Simulation summary

Compound, Space group, System, Functional, Remark, Result
alpha-quartz SiO2, P3221, "C on O's site next to C on Si's site, charge +1, spin 1/2, about C1 symmetry, nucleus: O with 1 C at 1.28 Å and 1 Si at 1.71 Å, 2.41 Å from the atom with the most spin", r2SCAN on HSE06 geometries, in a test radical the isotropic part was over 25% off the all-electron value, ¹⁷O hyperfine coupling (Axx + Ayy + Azz)/3 -8.95 MHz; ¹⁷O anisotropic hfi parameter (A∥ − a)/2 -9.60 MHz
monoclinic HfO2, -, "Ti-vacancy pair (TiHf–VO), charge 0, spin 1, on the O site with 3 Hf at a mean 2.08 Å, about C1 symmetry, nucleus: O with 4 Hf at 2.12 to 2.32 Å, 4.33 Å from the atom with the most spin", PBEsol on HSE06 geometries, -, ¹⁷O hyperfine coupling (Axx + Ayy + Azz)/3 -4.35 MHz; ¹⁷O anisotropic hfi parameter (A∥ − a)/2 -1.62 MHz; ¹⁷O quadrupole coupling constant -0.91 MHz; net spin within the atom's Voronoi cell 0.055 electrons
α-Al2O3, "R-3c, no. 167", "vacant Al site (VAl), charge +1, spin 1, about C1 symmetry, nucleus: O with 3 Al at 1.87 to 1.93 Å, with the most spin, mean of 2 alike", DD-PBE0 on HSE06 geometries, the state is in doubt, ¹⁷O hyperfine coupling (Axx + Ayy + Azz)/3 -28.5 MHz; ¹⁷O anisotropic hfi parameter (A∥ − a)/2 -63.7 MHz; ¹⁷O quadrupole coupling constant -13.9 MHz; net spin within the atom's Voronoi cell 0.822 electrons